At the HSE06 on a learned potential's paths level, Ba vacancy hopping in orthorhombic BaSi2 (path: the easiest) shows an activation energy for migration of 1.11 eV.

At the HSE06 level, Mg_Hf-F_O in HfO2 (Pca2_1, #29) (remark: shallow levels aren't counted) shows a most negative stable charge state of -3 e.

According to r2SCAN+U+rVV10, MnV2Br6 (C2/m, #12) has a vertical distance between the top and bottom atoms of a layer of 3.04 Å, a monolayer strain on release from the crystal of 0.0 %, a layer-to-layer distance in the crystal of 6.23 Å and a shortest interlayer contact distance d_min of 3.85 Å.

At the r2SCAN level, the (001) facet of BaS2O7 (P-1, #2) (terminated by a half-occupied layer of Ba over 3 O) shows a surface energy per unit area of 0.36 J/m2.

According to r2SCAN, the (10-11) facet of D019 Fe3Ge (terminated by 2 Fe over FeGe) has a Fe surface-atom displacement along the outward normal, referenced to the slab center of -0.20 Å.

According to r2SCAN, O-vacancy-assisted migration of O-site S in wurtzite ZnO (doubly positive) has an E_mig within the (0 0 1) plane of 1.52 eV, a max. ETS over solute jumps of 0.82 eV and an upper limit on E_mig for 3D diffusion of 1.59 eV.

According to r2SCAN, the (111) surface of RhIn3 (P42/mnm) (ending in 2 In over Rh) has a work function Φ of 4.32 eV.

At the HSE06 level, Sc_Zr-C_O in baddeleyite (ZrO2) shows a metastable E(+5/+4) - E_VBM of 3.27 eV, a metastable E_CBM - E(+5/+4) of 1.94 eV, a metastable E(+2/+1) - E_VBM of 3.10 eV, a metastable E_CBM - E(+2/+1) of 2.11 eV, a metastable E(+1/0) - E_VBM of 3.39 eV and a metastable E_CBM - E(+1/0) of 1.82 eV.

According to r2SCAN with HSE06 band edges, the C_N defect in orthorhombic MgGeN2 (4a site, fractional coordinates 0.1, 0.14, 0.41, growth limit where the defect forms most readily) has a formation energy in the +3 charge state with the Fermi level at the valence band maximum of 2.15 eV, a formation energy in the +2 charge state with the Fermi level at the valence band maximum of 2.67 eV, a formation energy in the +1 charge state with the Fermi level at the valence band maximum of 2.06 eV, a formation energy in the 0 charge state with the Fermi level at the valence band maximum of 2.74 eV and a formation energy in the -1 charge state with the Fermi level at the valence band maximum of 4.74 eV.

According to r2SCAN, a dilute Pd solute in ZrMn6Ge6 (P6/mmm) (remark: it replaces Mn) has an enthalpy of dissolution per solute atom at saturation of 1.10 eV and a relaxation volume ΔV_rel of 6.1 Å³ per solute atom.

According to r2SCAN+rVV10, the neutral V_Te defect in Ba4Ag4Si2Te9 (Pbam, #55) (8i site at (0.24, 0.06, 0.3), Te-rich conditions) has an unrelaxed formation energy E_f of 2.77 eV and a Δμ_tot of 0.0 μ_B.

According to r2SCAN, the (112) facet of Pt3Sb (I4/mmm, #139) (terminated by a half-occupied layer of Pt over Pt) has a mean in-plane tensile surface stress of 4.6 N/m.